Simulation summary

crystal	space group	system	theory	perpendicular strain ε_⊥ along the (11-20) normal [%]
Cd3SSeTe	P3m1, no. 156	-1% biaxial strain in the (11-20) plane	PBEsol	1.064
LuNi5	P6/mmm, no. 191	-1.2% biaxial strain in the (11-20) plane	PBEsol	1.036
C3Si2	R3m, no. 160	-3% biaxial strain in the (11-20) plane	PBEsol	1.318
Hg2Zn2S3Se	P3m1, no. 156	+1.2% biaxial strain in the (11-20) plane	PBE	-1.208